DFT results

tetragonal lithium nickel copper arsenide (LiNiCuAs) (P4/nmm, no. 129) | PBE | formation energy from the elements: -0.25 eV per atom
triclinic lithium manganese titanium bromide (LiMnTiBr6) (P-1, no. 2) | r2SCAN+U+rVV10 | formation energy from the elements: -1.44 eV per atom
orthorhombic manganese chromium oxide (Mn2CrO4) (Imma, no. 74) | r2SCAN+U | formation energy from the elements: -2.18 eV per atom
cubic cesium calcium yttrium chloride (CsCaYCl6) (F-43m, no. 216) | PBE | formation energy from the elements: -2.33 eV per atom
hexagonal CuBa2O2Cl (P6_3mc, no. 186) | r2SCAN+rVV10 | formation energy from the elements: -2.35 eV per atom
orthorhombic rubidium manganese selenide (Rb2Mn3Se4) (C222, no. 21) | r2SCAN | formation energy from the elements: -1.20 eV per atom
rhombohedral KSiO4H3 (R3, no. 146) | r2SCAN+rVV10 | formation energy from the elements: -1.90 eV per atom
triclinic lanthanum nickel ruthenium boride (LaNi3RuB4) (P-1, no. 2) | PBE | formation energy from the elements: -0.41 eV per atom